| Compound | Case | Theory | Remark | Q_Bader/A of the lower Ir [e/nm²] | Upper-TiSi net Bader charge per unit area [e/nm²] |
|---|---|---|---|---|---|
| contact between (111)-oriented fcc Ir and (010)-oriented FeB-type TiSi | listed from the bottom up, matched at 15:3 surface cells, strained by up to 1.3%, each crystal's close-packed rows turned from the last one's by 8° | DFT-r2SCAN | an idealized interface | -9.1 | 9.1 |